half-Heusler titanium cobalt antimonide, +1.2% [110] uniaxial strain by GW (G0W0 from PBE) => computed minimum direct energy gap 2.003 eV
La3AlB [Pm-3m] by PET-OMat-S (machine-learned potential) (remark: without LO-TO splitting) => ω_max(Γ) 178 cm⁻¹
ordered Sn0.25Si0.75O2 [C2/m], +0.5% isotropic strain within the (100) plane by r²SCAN => hole effective mass (harmonic mean over directions) 1.333 m₀, strain-induced change in total energy 0.645 meV/atom, mean in-plane stress σ∥ (positive = tensile) 2.701 GPa
As1 In3 P1 Sb1 [Imm2] by r2SCAN+rVV10 => ΔEf -0.27 eV per atom
CoNi3SiGe3 [Pm], +4.5% shear strain between [100] and [010] by PBEsol => density of electronic states g(E) within roughly 0.2 eV on either side of the Fermi level 0.302 states/eV per atom, strain-induced change in total energy 10.49 meV/atom, stress in shear 5.887 GPa
Mo1 Re1 S8 W2 [P3m1], +2.4% [11-20] uniaxial strain by PBE+D3(BJ) => volume 17.5 Å³ per atom
As1 Ga1 P2 S6 [R3] by LDA => computed energy band gap 0.58 eV
Ta3VO10 [Amm2] by r²SCAN (remark: doubtful) => hole effective mass (harmonic mean over directions) 4.143 m₀
lead zirconate [Amm2], +1% [010] uniaxial strain by PET-OMat-S (machine-learned potential) => strain-induced change in total energy 0.808 meV/atom, uniaxial stress (tension positive) 1.700 GPa
S2 Se2 Sn1 Ti1 [P3m1] by GW (G0W0 from PBE) => computed minimum direct energy gap 1.224 eV
Ag1 Cd1 Zn2 [Fm-3m] by PBE (remark: without LO-TO splitting) => ω_max(Γ) 182 cm⁻¹
SiO2 [Pccn], -0.8% biaxial strain in the (100) plane by Tersoff (force field) => strain-induced change in total energy 0.751 meV/atom, mean in-plane stress σ∥ (positive = tensile) -0.991 GPa
La1 O6 Ru1 Sc2 [R3] by MACE-MPA-0+D3(BJ) (machine-learned potential) => softest optical mode frequency at q = 0 (negative if unstable) 99.22 cm⁻¹
NbFeSb [F-43m], +1.5% uniaxial strain along [001] by PBEsol => strain-induced change in total energy 3.369 meV/atom, uniaxial stress (tension positive) 4.178 GPa
Cd4 Hg2 Se1 Te5 [P3m1], -2.4% isotropic strain within the (0001) plane by MACE-MPA-0 (machine-learned potential) => strain-induced change in total energy 8.885 meV/atom, mean in-plane stress σ∥ (positive = tensile) -1.699 GPa
ordered FeSe0.5Te0.5 [P-6m2], -1.5% [1-100] uniaxial strain by PBEsol => lattice parameter along the a axis 3.841 Å, lattice constant c 4.953 Å, D_calc 8.267 g cm⁻³, avg. NN distance rNN 2.444 Å, minimum first-shell coordination distance d_min of Te 2.574 Å, maximum distance from Te to its first-shell neighbors 2.585 Å
BaSnZr2O6 [P4/mmm] by PBE (remark: doubtful: it includes the strain energy of another functional's geometry) => ΔEf -2.81 eV per atom
lanthanum aluminate [Imma], +3.6% isotropic strain within the (001) plane by r2SCAN+D4 => strain-induced change in total energy 35.30 meV/atom, mean in-plane stress σ∥ (positive = tensile) 14.09 GPa
vacancy-ordered double perovskite Rb2SnCl6 [Fm-3m] by r²SCAN => softest optical mode frequency at q = 0 (negative if unstable) 32.05 cm⁻¹
C1 N1 Ta4 [P31m] by PBEsol => volume 13.3 Å³ per atom
ordered W0.5Mo0.5S1.75Se0.25 [P3m1] by PBE+D3(BJ) => bulk modulus K 63 GPa
titanium aluminide [Pm-3m], in the ScAl lattice by PBEsol (remark: without LO-TO splitting) => ω_max(Γ) 236 cm⁻¹
manganese sulfide [P6_3/mmc], applied [1-100]–[0001] shear of +1.12% by PBEsol => density of states at the Fermi energy 0.041 states/eV per atom, largest atomic spin magnetic moment 3.893 μ_B [measured: unstrained MnS (α, Fm-3m): ordered moment 5 μB (for Mn, low temperature, neutron diffraction)]
Al2S2Se [P-3m1] by LDA (remark: without LO-TO splitting) => ω_max(Γ) 520 cm⁻¹